Computed values

monoclinic MoHf4S (C2/m) by DFT (r2SCAN) -> intraband plasma frequency 3.22 eV, vF,rms 3.83 ×10⁵ m/s, interconnect figure of merit ρλ 20.2 ×10⁻¹⁶ Ω m², minimum unscreened plasma frequency 2.53 eV, largest principal plasma frequency 3.66 eV, resistivity × MFP along the best axis 16.2 ×10⁻¹⁶ Ω m²
La3Au2Zn3 (Cmcm) by DFT (r2SCAN) -> intraband plasma frequency 2.77 eV, vF,rms 3.01 ×10⁵ m/s, interconnect figure of merit ρλ 21.4 ×10⁻¹⁶ Ω m², minimum unscreened plasma frequency 2.45 eV, largest principal plasma frequency 3.28 eV, resistivity × MFP along the best axis 16.2 ×10⁻¹⁶ Ω m²
Ba2AgHfS5 (Cmc21) by r²SCAN+rVV10 -> intraband plasma frequency 1.35 eV, vF,rms 2.38 ×10⁵ m/s, interconnect figure of merit ρλ 69.0 ×10⁻¹⁶ Ω m², minimum unscreened plasma frequency 0.36 eV, largest principal plasma frequency 2.04 eV, resistivity × MFP along the best axis 32.7 ×10⁻¹⁶ Ω m²
cubic Cr4GaTe8 (F-43m) by r²SCAN+rVV10 -> intraband plasma frequency 1.60 eV, vF,rms 2.62 ×10⁵ m/s, interconnect figure of merit ρλ 53.5 ×10⁻¹⁶ Ω m², degree of spin polarization of the current 56 %
trigonal Pd2BaLiGe2 (P-3m1) by DFT (r2SCAN) -> intraband plasma frequency 4.54 eV, vF,rms 6.05 ×10⁵ m/s, interconnect figure of merit ρλ 16.9 ×10⁻¹⁶ Ω m², minimum unscreened plasma frequency 2.82 eV, largest principal plasma frequency 5.19 eV, resistivity × MFP along the best axis 13.8 ×10⁻¹⁶ Ω m²
tetragonal Ni2LaP2 (I4/mmm) by DFT (r2SCAN) -> intraband plasma frequency 4.48 eV, vF,rms 4.49 ×10⁵ m/s, interconnect figure of merit ρλ 11.7 ×10⁻¹⁶ Ω m², minimum unscreened plasma frequency 4.32 eV, largest principal plasma frequency 4.80 eV, resistivity × MFP along the best axis 10.6 ×10⁻¹⁶ Ω m²
tetragonal Rh2TiY (P4/mmm) by DFT (r2SCAN) -> intraband plasma frequency 4.16 eV, vF,rms 4.02 ×10⁵ m/s, interconnect figure of merit ρλ 12.7 ×10⁻¹⁶ Ω m², minimum unscreened plasma frequency 3.91 eV, largest principal plasma frequency 4.62 eV, resistivity × MFP along the best axis 10.1 ×10⁻¹⁶ Ω m²
tetragonal In4Ni15Zr (P4/mmm) by DFT (r2SCAN) -> intraband plasma frequency 2.94 eV, vF,rms 2.47 ×10⁵ m/s, interconnect figure of merit ρλ 18.0 ×10⁻¹⁶ Ω m², minimum unscreened plasma frequency 2.04 eV, largest principal plasma frequency 3.29 eV, resistivity × MFP along the best axis 14.3 ×10⁻¹⁶ Ω m²
Ni3As2Se2 (C2/m) by DFT (r2SCAN) -> intraband plasma frequency 4.19 eV, vF,rms 4.37 ×10⁵ m/s, interconnect figure of merit ρλ 13.4 ×10⁻¹⁶ Ω m², minimum unscreened plasma frequency 3.14 eV, largest principal plasma frequency 4.86 eV, resistivity × MFP along the best axis 10.4 ×10⁻¹⁶ Ω m²
Mo2AsP3 (Cm) by DFT (r2SCAN) -> intraband plasma frequency 2.13 eV, vF,rms 3.99 ×10⁵ m/s, interconnect figure of merit ρλ 48.3 ×10⁻¹⁶ Ω m², minimum unscreened plasma frequency 1.86 eV, largest principal plasma frequency 2.46 eV, resistivity × MFP along the best axis 34.8 ×10⁻¹⁶ Ω m²
Mg2RuGe (P63/mmc) by DFT (r2SCAN) -> intraband plasma frequency 4.89 eV, vF,rms 5.48 ×10⁵ m/s, interconnect figure of merit ρλ 12.4 ×10⁻¹⁶ Ω m², minimum unscreened plasma frequency 3.26 eV, largest principal plasma frequency 5.53 eV, resistivity × MFP along the best axis 10.9 ×10⁻¹⁶ Ω m²
BiPdS (P213) by DFT (r2SCAN) -> intraband plasma frequency 2.50 eV, vF,rms 3.76 ×10⁵ m/s, interconnect figure of merit ρλ 34.1 ×10⁻¹⁶ Ω m²
orthorhombic AgBa2Ge2Si (Fmmm) by DFT (r2SCAN) -> intraband plasma frequency 0.95 eV, vF,rms 2.52 ×10⁵ m/s, interconnect figure of merit ρλ 157 ×10⁻¹⁶ Ω m², minimum unscreened plasma frequency 0.79 eV, largest principal plasma frequency 1.17 eV, resistivity × MFP along the best axis 110 ×10⁻¹⁶ Ω m²
Zr6Ni16Al7 (Fm-3m) by DFT (r2SCAN) -> intraband plasma frequency 2.32 eV, vF,rms 1.89 ×10⁵ m/s, interconnect figure of merit ρλ 18.9 ×10⁻¹⁶ Ω m²
monoclinic Zn3Au2Pd2 (C2/m) by DFT (r2SCAN) -> intraband plasma frequency 6.73 eV, vF,rms 10.8 ×10⁵ m/s, interconnect figure of merit ρλ 12.3 ×10⁻¹⁶ Ω m², minimum unscreened plasma frequency 6.20 eV, largest principal plasma frequency 7.67 eV, resistivity × MFP along the best axis 9.38 ×10⁻¹⁶ Ω m²
orthorhombic FeErB4 (Pbam) by DFT (r2SCAN) -> intraband plasma frequency 2.15 eV, vF,rms 2.93 ×10⁵ m/s, interconnect figure of merit ρλ 33.2 ×10⁻¹⁶ Ω m², minimum unscreened plasma frequency 1.68 eV, largest principal plasma frequency 2.45 eV, resistivity × MFP along the best axis 27.0 ×10⁻¹⁶ Ω m²